Computed values

Within TASK, interstitial H near the Al2O3/InAs(001) interface, the InAs being In-terminated (1.0 Å into the InAs from interface 2, the lower cation-terminated (001) face of InAs against Al2O3, bonded to 1 O at charge +1, bonded to 1 In at charge -1) (remark: one site in one model; shallow levels aren't counted) is found to have a lowest-energy charge state over the entire InAs bandgap of 1 e.